Calculations on In on Si's site next to interstitial H in diamond cubic Si (space group Fd-3m) (charge 0, atom: Si with 1 H at 1.49 Å and 3 Si at 2.33 to 2.34 Å, 1.5 Å from the defect) with r2SCAN ΔSCF (remark: such values missed their lab check; one k-point can split like atoms by about 0.3 eV; the frozen core may make Si's shifts 10 to 20% too large) yield an initial-state part of the Si 2p shift (relative to the perfect crystal) of 0.19 eV and a final-state (screening) part of the Si 2p shift (relative to the perfect crystal) of 0.08 eV. Calculations on a Zn atom (bonded to 3 O; to 4 O without the defect; 2.69 Å from the defect) at an O vacancy (charge +2; the missing O was bonded to 1 Ga and 3 Zn; nearest metals Zn at 2.3 Å, Zn at 2.4 Å, Ga at 2.7 Å, Zn at 2.7 Å and Zn at 3.2 Å) in amorphous oxide of Ga and Zn in the atomic ratio 1:5 with r²SCAN (remark: not checked against measurements; a learned potential made the glass; without the cell's charged background, about 0.2 eV higher per unit of positive charge; with the core hole its sign may differ) yield an initial-state Zn 1s binding-energy shift (relative to its element's mean in the defect-free film) of 0.80 eV and an initial-state Zn 1s binding-energy shift (relative to the same atom without the defect) of 1.09 eV. Calculations on gaseous Zr(NMe2)(OH)3 (name: (dimethylamido)trihydroxozirconium) with ωB97M-V without VV10//ωB97X-D3(BJ) yield a dipole moment of 0.42 D. With HSE, we obtain for O on P's site in zinc-blende InP (space group F-43m) (charge 0, spin 1/2, about Td symmetry, nucleus: In with 1 O at 2.31 Å and 3 P at 2.58 to 2.59 Å, 2.31 Å from the atom with the most spin, mean of 4 alike) a net spin on the atom (in its Voronoi cell) of 0.091 electrons, a net s spin on the atom (in its PAW sphere) of 0.033 electrons, a net p spin on the atom (in its PAW sphere) of 0.047 electrons and a net d spin on the atom (in its PAW sphere) of -0.001 electrons. Calculations on gaseous Nb(NtBu)(NEt2)2 (name: (tert-butylimido)bis(diethylamido)niobium) with binary-encounter-Bethe (BEB) theory on Hartree-Fock orbitals with an ωB97M-V threshold (remark: not checked against measurements; Hartree-Fock's electronic state may differ from DFT's) yield an electron-impact ionization rate coefficient (Maxwellian electrons, kT = 2 eV) of 1.7e-15 m³/s, an electron-impact ionization rate coefficient (Maxwellian electrons, kT = 3 eV) of 1e-14 m³/s, an electron-impact ionization rate coefficient (Maxwellian electrons, kT = 5 eV) of 5.8e-14 m³/s and an electron-impact ionization rate coefficient (Maxwellian electrons, kT = 10 eV) of 2.9e-13 m³/s. With ωB97M-V/C-PCM//B3LYP-D4, we obtain for Ga–N bond cleavage by aqueous H3PO4 in [Ga(OH)3–NH2]⁻ (a cluster model of GaN in alkaline solution) (3 additional explicit waters, etchant concentration 1 mol/L, via initial coordination of the entering group to the metal) (remark: this method missed its lab check; includes the metal's uptake of water; the metal may hold too few waters) a Gibbs energy of the reactant complex relative to the separated reactants (25 °C) of -86.3 kJ/mol, a Gibbs energy of the first transition state relative to the separated reactants (Ga-O forms, 25 °C) of -80.6 kJ/mol, a Gibbs energy of the intermediate relative to the separated reactants (with the bond whole and a new group other than water on the metal, 25 °C) of -102.8 kJ/mol, a Gibbs energy of the second transition state relative to the separated reactants (Ga-N breaks, 25 °C) of -81.3 kJ/mol and a Gibbs energy of the product complex relative to the separated reactants (25 °C) of -99.7 kJ/mol. Calculations on the reaction [C4H11O3Si]* + Ru(tmm)(CO)3 → [C4H11O3Si]Ru(tmm)(CO)2* + CO (Ru(tmm)(CO)3 = tricarbonyl(trimethylenemethane)ruthenium) at a full inhibitor layer of butyltrihydroxysilane (bound by Si(nBu)(OH)3 → SiC4H11O3* + H*; 2.8 per nm²), less one molecule per cell, on amorphous SiO2 with a methylated surface, used as a model of SiOCH, having 2.8 Si-CH3 and 1.4 OH per square nanometer (1.45 nm² supercell, gas pressure 10 Pa) with transition-state theory on HSE06-D3(BJ)//r2SCAN+rVV10 (remark: not checked against measurements; an unconfirmed saddle; one patch of a glass that a learned potential made; the slab may have a lower form; with estimated vibrations) yield a Arrhenius activation energy of the reaction from the adsorbed state (250 °C) of 2.04 eV, a log10 of the rate constant of the reaction from the adsorbed state in s⁻¹ (250 °C) of -6.5, a log10 of the reverse rate constant in s⁻¹ (250 °C) of 7.5 and a log10 of the reaction probability per collision (250 °C) of -17.4. Calculations on the Langmuir–Hinshelwood step cyclo[CCHCH2CHCHCHCHCH](a) + O(a) → cyclo[CCCH2CHCHCHCHCH](a) + OH(a) over Cu(111) with harmonic transition-state theory on r2SCAN+rVV10//rev-vdW-DF2 (remark: the same calculation in rev-vdW-DF2 missed its lab check on barriers) yield a log10 of the forward rate constant in s⁻¹ (200 °C, per site at unit coverages) of 5.6, a log10 of the forward rate constant in s⁻¹ (300 °C, per site at unit coverages) of 7.0, a log10 of the forward rate constant in s⁻¹ (400 °C, per site at unit coverages) of 7.9 and a log10 of the backward rate constant in s⁻¹ (300 °C, per site at unit coverages) of 3.4. With r²SCAN, we obtain for a complex of carbon on the silicon site and germanium on the silicon site in β-N4Si3 (space group P6_3/m) (in the q = -2 charge state) (remark: such values missed their lab check) an initial-state Si 2p binding-energy shift from the perfect crystal (one atom 3.3 Å from the defect's centre) of -1.64 eV, an initial-state Si 2p binding-energy shift from the perfect crystal (one atom 3.8 Å from the defect's centre) of -1.83 eV, an initial-state Si 2p binding-energy shift from the perfect crystal (one atom 3.9 Å from the defect's centre) of -0.74 eV, an initial-state N 1s binding-energy shift from the perfect crystal (one atom 4.1 Å from the defect's centre) of -1.18 eV and an initial-state N 1s binding-energy shift from the perfect crystal (one atom 5.0 Å from the defect's centre) of -1.19 eV. Calculations on a complex of substitutional arsenic and an interstitial hydrogen atom in diamond (C) (charge 0, C3v symmetry, local vibrational mode: the 2nd highest of 2, 2-fold degenerate) with PBEsol at r2SCAN's lattice yield a harmonic wavenumber of 1836 cm-1. With RPBE ΔSCF on r2SCAN+rVV10 geometries, we obtain for a C atom (bonded to 3 H and C; one of 3 alike) of gaseous triethoxoantimony (Sb(OEt)3) (isolated molecular species) (remark: its lab check passed, but lacked some of these elements) a core-level C 1s binding energy (from the vacuum level, calibrated to one measured line) of 290.38 eV and a core-level C 1s binding-energy shift (relative to C bonded to 4 H in gaseous CH4) of -0.46 eV. Calculations on an interstitial magnesium atom in wurtzite CdSe (space group P6_3mc) (atoms exchanged with reservoirs of the pure elements) with rev-vdW-DF2 with HSE06 band edges (remark: a lower state may be missing; not checked against measurements) yield a formation energy with Fermi level in mid gap of -0.97 eV and a most stable charge with Fermi level in mid gap of 2 e. Calculations on the gas-phase dissociative ionization e⁻ + InBr3(C2H4) → InBr2(C2H4)⁺ + Br + 2 e⁻ with B2GP-PLYP-D3(BJ)//ωB97X-D3(BJ) (remark: not checked against measurements) yield a thermochemical threshold energy at 0 K of 10.35 eV. Calculations on Ti(cyclo[CCHCHCHCHCH])(C6H6) adsorbed on Si-terminated C49-TiSi2(021) (axes a < c < b) with rev-vdW-DF2 (remark: this method missed its lab check) yield a formation energy (against Ti(s), CH4(g) and H2(g)) of 10.73 eV. Calculations on Si substituting for Ru at an intrinsic stacking fault (ISF) on (111) in Ru (space group Fm-3m) with PBEsol on rescaled r2SCAN geometries (VASP) (remark: not checked against measurements; the reference site may not be converged) yield a segregation energy (on the site nearest the fault plane, negative if bound) of 0.277 eV and a segregation energy (on the lowest site near the fault, negative if bound) of -0.048 eV. Calculations on an O atom (bonded to 3 Ga; 3.71 Å from the defect) at interstitial H (charge +1; as a hydroxyl; nearest metals Ga at 2.3 Å, In at 2.5 Å, In at 2.5 Å, Ga at 2.7 Å and Ga at 2.9 Å) in amorphous In-Ga oxide (In:Ga = 1:2) with LAK on r2SCAN geometries (remark: such values missed their lab check; a learned potential made the glass) yield a quadrupole coupling C_Q of ¹⁷O of 5.19 MHz.